{"formula": "clean W(110) surface", "case": "reaction [C3H4F3S]* + Hf(NMe2)4 → NMe2* + [C3H4F3S]Hf(NMe2)3 (Hf(NMe2)4 = tetrakis(dimethylamido)hafnium) at a full inhibitor layer of CF3C2H4SH (bound by CF3C2H4SH → C3H4SF3* + ½ H2; 6.1 per nm²), 1.48 nm² cell, gas at 10 Pa", "xc": "transition-state theory on optB88-vdW//r2SCAN+rVV10", "remark": "not checked against measurements; an inhibitor lifts off the surface, over an unknown barrier; from a constrained structure, not a true saddle; the final products' energy is unknown; with estimated vibrations", "log10 of the site-normalized net reaction rate in s⁻¹ at 150 °C, with competing channels neglected": -114.0, "log10 of the site-normalized net reaction rate in s⁻¹ at 250 °C, with competing channels neglected": -93.5, "log10 of the site-normalized net reaction rate in s⁻¹ at 350 °C, with competing channels neglected": -79.5}
{"formula": "hydroxylated wurtzite ZnO(0001), with 5.6 bridging OH per nm²", "case": "reaction HfCl4 → HfCl3* + Cl* at a full inhibitor layer of butanethiol (bound by BuSH + OH* → C4H9S* + H2O; 5.5 per nm²), less one molecule per cell,, 1.44 nm² cell, gas at 10 Pa", "xc": "transition-state theory on ωB97M-V//r2SCAN+rVV10", "remark": "not checked against measurements; from a constrained structure, not a true saddle; in the adsorbed product the ligand only bridges to the surface; other bonds change too; the polar slab has an unscreened field; the top may be a constrained point on the way into the layer; the top of the way in, as none of the reaction's own was located; with estimated vibrations", "log10 of the site-normalized net reaction rate in s⁻¹ at 150 °C, with competing channels neglected": -2.1, "log10 of the site-normalized net reaction rate in s⁻¹ at 250 °C, with competing channels neglected": -1.9, "log10 of the site-normalized net reaction rate in s⁻¹ at 350 °C, with competing channels neglected": -1.8}
{"formula": "clean Ru(0001) surface", "case": "reaction Cu(dmap)2 → C10H23CuN2O2* + H* (by C-H scission; Cu(dmap)2 = bis(1-dimethylamino-2-propoxo)copper), 1.57 nm² cell, gas at 10 Pa", "xc": "transition-state theory on r2SCAN+rVV10", "remark": "this method missed its lab check on sticking probabilities; assumes that the H is carried off; other bonds change too; the adsorbed molecule has a nearly broken bond", "log10 of the site-normalized net reaction rate in s⁻¹ at 150 °C, with competing channels neglected": 4.2, "log10 of the site-normalized net reaction rate in s⁻¹ at 250 °C, with competing channels neglected": 4.1, "log10 of the site-normalized net reaction rate in s⁻¹ at 350 °C, with competing channels neglected": 4.1, "log10 of the site-normalized net reaction rate in s⁻¹ at 450 °C, with competing channels neglected": 4.1}
{"formula": "clean Mo(110) surface", "case": "reaction MoO2Cl2 → MoOCl2* + O* at a full inhibitor layer of (dimethylamino)dimethyl(octyl)silane (bound by SiMe2(nOct)(NMe2) → SiC12H28N* + ½ H2; 2.6 per nm²), 1.54 nm² cell, gas at 10 Pa", "xc": "transition-state theory on optB88-vdW//r2SCAN+rVV10", "remark": "not checked against measurements; from a constrained structure, not a true saddle; other bonds change too; the adsorbed precursor is ionized, so this holds only at about one per cell; the top may be a constrained point on the way into the layer; with estimated vibrations", "log10 of the site-normalized net reaction rate in s⁻¹ at 250 °C, with competing channels neglected": 3.3, "log10 of the site-normalized net reaction rate in s⁻¹ at 400 °C, with competing channels neglected": 2.8, "log10 of the site-normalized net reaction rate in s⁻¹ at 550 °C, with competing channels neglected": 2.2}
{"formula": "amorphous SiO2 with 4.1 OH per nm²", "case": "reaction O-[C6H15Si]* + Ru(EtCp)2 → O-Ru(EtCp)* + [C6H15Si]EtCp (Ru(EtCp)2 = bis(ethylcyclopentadienyl)ruthenium) at a full inhibitor layer of (tert-butyl)(dimethylamino)dimethylsilane (bound by SiMe2(tBu)(NMe2) + H* → SiC6H15* + C2H7N; 2.1 per nm²), 1.45 nm² cell, gas at 10 Pa", "xc": "transition-state theory on ωB97M-V//r2SCAN+rVV10", "remark": "not checked against measurements; from a constrained structure, not a true saddle; one patch of a glass that a learned potential made; the final products' energy is unknown; the slab has a lower form; with estimated vibrations", "log10 of the site-normalized net reaction rate in s⁻¹ at 150 °C, with competing channels neglected": -68.8, "log10 of the site-normalized net reaction rate in s⁻¹ at 250 °C, with competing channels neglected": -56.3, "log10 of the site-normalized net reaction rate in s⁻¹ at 350 °C, with competing channels neglected": -47.8}
{"formula": "GaN(0001) with 0.75 ML OH + 0.25 ML H₂O on the surface Ga atoms", "case": "reaction O-H* + MoF6 → O-MoF5* + HF, 1.05 nm² cell, gas at 10 Pa", "xc": "transition-state theory on rev-vdW-DF2//r2SCAN+rVV10", "remark": "this method missed its lab check on sticking probabilities; a higher saddle may lie on the way; includes a surface proton's move; the polar slab has an unscreened field; the slab has a lower form", "log10 of the site-normalized net reaction rate in s⁻¹ at 150 °C, with competing channels neglected": 4.2, "log10 of the site-normalized net reaction rate in s⁻¹ at 250 °C, with competing channels neglected": 4.2, "log10 of the site-normalized net reaction rate in s⁻¹ at 350 °C, with competing channels neglected": 4.1, "log10 of the site-normalized net reaction rate in s⁻¹ at 450 °C, with competing channels neglected": 3.9}
{"formula": "amorphous HfO2 with 6.7 OH per nm²", "case": "reaction O-H* + GaCl3 → O-GaCl2* + HCl, 1.19 nm² cell, gas at 10 Pa", "xc": "transition-state theory on r2SCAN+rVV10", "remark": "this method missed its lab check on sticking probabilities; a by-product's leaving isn't counted; a lower path may exist; an upper limit; includes a surface proton's move; one patch of a glass that a learned potential made; the adsorbed product is no minimum; the products lie above the transition state; the saddle covers only an earlier part of the step; with estimated vibrations", "log10 of the site-normalized net reaction rate in s⁻¹ at 150 °C, with competing channels neglected": -2.0, "log10 of the site-normalized net reaction rate in s⁻¹ at 250 °C, with competing channels neglected": 0.8, "log10 of the site-normalized net reaction rate in s⁻¹ at 350 °C, with competing channels neglected": 2.6, "log10 of the site-normalized net reaction rate in s⁻¹ at 450 °C, with competing channels neglected": 3.8}
{"formula": "clean C54-TiSi₂(001) surface", "case": "reaction Hf(NMe2)4 → C8H23HfN4* + H* (by C-H scission; Hf(NMe2)4 = tetrakis(dimethylamido)hafnium), 1.57 nm² cell, gas at 10 Pa", "xc": "transition-state theory on rev-vdW-DF2//r2SCAN+rVV10", "remark": "this method missed its lab check on sticking probabilities; assumes that the H is carried off; the slab has a lower form", "log10 of the site-normalized net reaction rate in s⁻¹ at 150 °C, with competing channels neglected": 3.3}
{"formula": "Si0.5Ge0.5(100)-(2×1), with one Cl on each dimer atom", "case": "reaction SiH3Cl → SiH3* + Cl* (opening one of the surface's Si-Ge bonds), 1.22 nm² cell, gas at 10 Pa", "xc": "transition-state theory on HSE06-D3(BJ)//r2SCAN+rVV10", "remark": "r2SCAN+rVV10 missed its lab check on sticking probabilities; a lower path may exist; one random arrangement of the alloy; the product can fall back, so it assumes a further step that takes 1 s; with estimated vibrations", "log10 of the site-normalized net reaction rate in s⁻¹ at 150 °C, with competing channels neglected": -25.9, "log10 of the site-normalized net reaction rate in s⁻¹ at 250 °C, with competing channels neglected": -23.1, "log10 of the site-normalized net reaction rate in s⁻¹ at 350 °C, with competing channels neglected": -21.5, "log10 of the site-normalized net reaction rate in s⁻¹ at 450 °C, with competing channels neglected": -20.3}
{"formula": "θ-TaN(0001), with a full layer of NH in the places of the next N", "case": "reaction N-H* + MoO2Cl2 → N-MoOCl2(OH)*, 0.89 nm² cell, gas at 10 Pa", "xc": "transition-state theory on rev-vdW-DF2//r2SCAN+rVV10", "remark": "this method missed its lab check on sticking probabilities; a structure isn't fully relaxed; crowded by its periodic images; its electronic state is in doubt; the adsorbed molecule is an ion; the product can fall back, so it assumes a further step that takes 1 s", "log10 of the site-normalized net reaction rate in s⁻¹ at 150 °C, with competing channels neglected": -4.9, "log10 of the site-normalized net reaction rate in s⁻¹ at 250 °C, with competing channels neglected": -4.1, "log10 of the site-normalized net reaction rate in s⁻¹ at 350 °C, with competing channels neglected": -5.0, "log10 of the site-normalized net reaction rate in s⁻¹ at 450 °C, with competing channels neglected": -6.1}
{"formula": "Cl-capped silicon (100)-(2×1) surface, one Cl on each atom of the dimers", "case": "reaction MoCl5 → MoCl4(Cl)* + Cl* (in which the surface's Si-Cl bond parts, with what it took from the surface in brackets), 1.18 nm² cell, gas at 10 Pa", "xc": "transition-state theory on HSE06-D3(BJ)//r2SCAN+rVV10", "remark": "r2SCAN+rVV10 missed its lab check on sticking probabilities; the product can fall back, so it assumes a further step that takes 1 s", "log10 of the site-normalized net reaction rate in s⁻¹ at 150 °C, with competing channels neglected": -8.4, "log10 of the site-normalized net reaction rate in s⁻¹ at 250 °C, with competing channels neglected": -9.3, "log10 of the site-normalized net reaction rate in s⁻¹ at 350 °C, with competing channels neglected": -9.8, "log10 of the site-normalized net reaction rate in s⁻¹ at 450 °C, with competing channels neglected": -10.2}
{"formula": "pristine (100) surface of TiN", "case": "reaction Mo(CO)6 → Mo(CO)5* + CO* at a full inhibitor layer of butanoic acid (bound by nPrCOOH → C4H7O2* + ½ H2; 5.6 per nm²), less one molecule per cell,, 1.78 nm² cell, gas at 10 Pa", "xc": "transition-state theory on rev-vdW-DF2//r2SCAN+rVV10", "remark": "not checked against measurements; a product has no bond to the surface, and might desorb; from a constrained structure, not a true saddle; the product can fall back, so it assumes a further step that takes 1 s; with estimated vibrations", "log10 of the site-normalized net reaction rate in s⁻¹ at 150 °C, with competing channels neglected": -26.9, "log10 of the site-normalized net reaction rate in s⁻¹ at 250 °C, with competing channels neglected": -24.8, "log10 of the site-normalized net reaction rate in s⁻¹ at 350 °C, with competing channels neglected": -23.4}
{"formula": "clean Pt(111) surface", "case": "reaction [C4H9O3P]H* + MoO2Cl2 → [C4H9O3P]MoO2Cl* + HCl at a full inhibitor layer of butylphosphonic acid (bound by BuPO3H2 → PC4H10O3* + ½ H2; 4.8 per nm²), 1.67 nm² cell, gas at 10 Pa", "xc": "transition-state theory on rev-vdW-DF2//r2SCAN+rVV10", "remark": "not checked against measurements; a chelated product may be lower; with estimated vibrations", "log10 of the site-normalized net reaction rate in s⁻¹ at 250 °C, with competing channels neglected": -4.0, "log10 of the site-normalized net reaction rate in s⁻¹ at 400 °C, with competing channels neglected": -3.2, "log10 of the site-normalized net reaction rate in s⁻¹ at 550 °C, with competing channels neglected": -2.6}
{"formula": "AlN(0001), with NH2 on three in four of the top Al atoms and NH3 on the rest", "case": "reaction N-H* + Si(nPr)(OMe)3 → N-Si(nPr)(OMe)2* + MeOH (Si(nPr)(OMe)3 = trimethoxy(propyl)silane), 1.00 nm² cell, gas at 10 Pa", "xc": "transition-state theory on r2SCAN+rVV10", "remark": "this method missed its lab check on sticking probabilities; a higher saddle may lie on the way; an unconfirmed saddle; from a constrained structure, not a true saddle; the polar slab has an unscreened field", "log10 of the site-normalized net reaction rate in s⁻¹ at 150 °C, with competing channels neglected": -20.3, "log10 of the site-normalized net reaction rate in s⁻¹ at 250 °C, with competing channels neglected": -17.4, "log10 of the site-normalized net reaction rate in s⁻¹ at 350 °C, with competing channels neglected": -15.5, "log10 of the site-normalized net reaction rate in s⁻¹ at 450 °C, with competing channels neglected": -14.0}
{"formula": "clean Rh(111) surface", "case": "reaction Hf(NMe2)4 → Hf(NMe2)3* + NMe2* (Hf(NMe2)4 = tetrakis(dimethylamido)hafnium) at a full inhibitor layer of aniline (bound by aniline → C6H6N* + ½ H2; 3.0 per nm²), 0.99 nm² cell, gas at 10 Pa", "xc": "transition-state theory on optB88-vdW//r2SCAN+rVV10", "remark": "not checked against measurements; an unconfirmed saddle; its electronic state is in doubt; r2SCAN+rVV10's magnetism here may be an artefact; the inhibitors move aside, over an unknown barrier; the product can fall back, so it assumes a further step that takes 1 s; with estimated vibrations", "log10 of the site-normalized net reaction rate in s⁻¹ at 150 °C, with competing channels neglected": -12.7, "log10 of the site-normalized net reaction rate in s⁻¹ at 250 °C, with competing channels neglected": -14.1, "log10 of the site-normalized net reaction rate in s⁻¹ at 350 °C, with competing channels neglected": -15.0}
{"formula": "wurtzite CoO(0001) with 5.7 bridging OH per nm² (a model of cobalt's native oxide)", "case": "reaction O-H* + Ru(tmm)(CO)3 → O-Ru(CO)3(tmm·H)* (Ru(tmm)(CO)3 = tricarbonyl(trimethylenemethane)ruthenium) at a full inhibitor layer of butanethiol (bound by BuSH + OH* → C4H9S* + H2O; 5.7 per nm²), less one molecule per cell,, 1.40 nm² cell, gas at 10 Pa", "xc": "transition-state theory on optB88-vdW//r2SCAN+rVV10", "remark": "not checked against measurements; a higher saddle may lie on the way; from a constrained structure, not a true saddle; other bonds change too; this method nearly closes the oxide's gap; with estimated vibrations", "log10 of the site-normalized net reaction rate in s⁻¹ at 150 °C, with competing channels neglected": -31.6, "log10 of the site-normalized net reaction rate in s⁻¹ at 250 °C, with competing channels neglected": -25.7, "log10 of the site-normalized net reaction rate in s⁻¹ at 350 °C, with competing channels neglected": -22.2}
{"formula": "model native oxide of W: a-WO₃, 4.1 OH nm⁻²", "case": "reaction O-[C6H11]* + MoO2Cl2 → O-MoOCl2(O[C6H11])* at a full inhibitor layer of 3-hexyne (bound by hexyne + H* → C6H11*; 2.7 per nm²), less one molecule per cell,, 1.46 nm² cell, gas at 10 Pa", "xc": "transition-state theory on optB88-vdW//r2SCAN+rVV10", "remark": "not checked against measurements; one patch of a glass that a learned potential made; the product can fall back, so it assumes a further step that takes 1 s; with estimated vibrations", "log10 of the site-normalized net reaction rate in s⁻¹ at 250 °C, with competing channels neglected": -14.2, "log10 of the site-normalized net reaction rate in s⁻¹ at 400 °C, with competing channels neglected": -11.5, "log10 of the site-normalized net reaction rate in s⁻¹ at 550 °C, with competing channels neglected": -11.6}
{"formula": "Cu₂O(100) slab with 5.6 bridge-bonded OH per nm² (native Cu oxide model)", "case": "reaction Si(nPr)(OMe)3 → Si(nPr)(OMe)2* + OMe* (with one of the surface's OH pulled off it and onto the Si in the product's settled form, so that the unit has no bond to the surface; Si(nPr)(OMe)3 = trimethoxy(propyl)silane), 1.43 nm² cell, gas at 10 Pa", "xc": "transition-state theory on HSE06-D3(BJ)//r2SCAN+rVV10", "remark": "r2SCAN+rVV10 missed its lab check on sticking probabilities; a lower path may exist; a product has no bond to the surface, and might desorb; the product can fall back, so it assumes a further step that takes 1 s; with estimated vibrations", "log10 of the site-normalized net reaction rate in s⁻¹ at 150 °C, with competing channels neglected": -6.6, "log10 of the site-normalized net reaction rate in s⁻¹ at 250 °C, with competing channels neglected": -6.3, "log10 of the site-normalized net reaction rate in s⁻¹ at 350 °C, with competing channels neglected": -7.4, "log10 of the site-normalized net reaction rate in s⁻¹ at 450 °C, with competing channels neglected": -8.8}
{"formula": "bare Cu(111)", "case": "reaction HfCl4 → HfCl3* + Cl* at a full inhibitor layer of butylamine (bound by BuNH2 → C4H10N* + ½ H2; 6.1 per nm²), 1.48 nm² cell, gas at 10 Pa", "xc": "transition-state theory on r2SCAN+rVV10", "remark": "not checked against measurements; a product has no bond to the surface, and might desorb; an inhibitor lifts off the surface, over an unknown barrier; from a constrained structure, not a true saddle; includes a rearrangement of the surface; the inhibitors move aside, over an unknown barrier; the top may be a constrained point on the way into the layer; with estimated vibrations", "log10 of the site-normalized net reaction rate in s⁻¹ at 150 °C, with competing channels neglected": -7.1, "log10 of the site-normalized net reaction rate in s⁻¹ at 250 °C, with competing channels neglected": -5.8, "log10 of the site-normalized net reaction rate in s⁻¹ at 350 °C, with competing channels neglected": -5.0}
{"formula": "amorphous MoO3 with 4.1 OH per nm² (a model of molybdenum's native oxide), carrying the product of MoOCl4 → MoOCl3* + Cl*", "case": "reaction MoOCl3* + H2 → MoHOCl2* + HCl, 1.46 nm² cell, gas at 10 Pa", "xc": "transition-state theory on HSE06-D3(BJ)//r2SCAN+rVV10", "remark": "not checked against measurements; a higher saddle may lie on the way; a lower path may exist; one patch of a glass that a learned potential made; the precursor's own reaction is doubtful", "log10 of the site-normalized net reaction rate in s⁻¹ at 150 °C, with competing channels neglected": -13.5, "log10 of the site-normalized net reaction rate in s⁻¹ at 250 °C, with competing channels neglected": -10.5, "log10 of the site-normalized net reaction rate in s⁻¹ at 350 °C, with competing channels neglected": -8.4, "log10 of the site-normalized net reaction rate in s⁻¹ at 450 °C, with competing channels neglected": -6.9}
{"formula": "amorphous Al2O3 with 7.2 OH per nm²", "case": "reaction [C8H17O3P]H* + MoO2Cl2 → [C8H17O3P]MoO2Cl* + HCl at a full inhibitor layer of octylphosphonic acid (bound by OctPO3H2 → OctPO3H2*; 4.5 per nm²), 1.11 nm² cell, gas at 10 Pa", "xc": "transition-state theory on ωB97M-V//r2SCAN+rVV10", "remark": "not checked against measurements; a chelated product may be lower; from a constrained structure, not a true saddle; one patch of a glass that a learned potential made; the constraint may raise the top; the products lie above the transition state; the reference layer relaxed to a lower form; the slab has a lower form; with estimated vibrations", "log10 of the site-normalized net reaction rate in s⁻¹ at 250 °C, with competing channels neglected": -8.4, "log10 of the site-normalized net reaction rate in s⁻¹ at 400 °C, with competing channels neglected": -6.5, "log10 of the site-normalized net reaction rate in s⁻¹ at 550 °C, with competing channels neglected": -5.3}
{"formula": "OH-terminated disordered RuO₂ layer on Ru(0001) at 3.8 OH/nm², modelling native ruthenium oxide", "case": "reaction O-H* + Ru(tmm)(CO)3 → O-Ru(CO)3(tmm·H)* (Ru(tmm)(CO)3 = tricarbonyl(trimethylenemethane)ruthenium) at a full inhibitor layer of pyridine (bound by pyridine → pyridine*; 1.9 per nm²), 1.57 nm² cell, gas at 10 Pa", "xc": "transition-state theory on r2SCAN+rVV10", "remark": "not checked against measurements; one patch of a glass that a learned potential made; the product can fall back, so it assumes a further step that takes 1 s; the reference layer relaxed to a lower form; with estimated vibrations", "log10 of the site-normalized net reaction rate in s⁻¹ at 150 °C, with competing channels neglected": -6.7, "log10 of the site-normalized net reaction rate in s⁻¹ at 250 °C, with competing channels neglected": -7.1, "log10 of the site-normalized net reaction rate in s⁻¹ at 350 °C, with competing channels neglected": -8.2}
{"formula": "bare CoSi2(111), ending in a Si-Co-Si trilayer", "case": "reaction HfCl4 → HfCl3* + Cl* at a full inhibitor layer of aniline (bound by aniline → C6H6N* + H*; 3.6 per nm²), less one molecule per cell,, 1.10 nm² cell, gas at 10 Pa", "xc": "transition-state theory on r2SCAN+rVV10", "remark": "not checked against measurements; an unconfirmed saddle; the product can fall back, so it assumes a further step that takes 1 s; with estimated vibrations", "log10 of the site-normalized net reaction rate in s⁻¹ at 150 °C, with competing channels neglected": 1.2, "log10 of the site-normalized net reaction rate in s⁻¹ at 250 °C, with competing channels neglected": -0.3, "log10 of the site-normalized net reaction rate in s⁻¹ at 350 °C, with competing channels neglected": -2.4}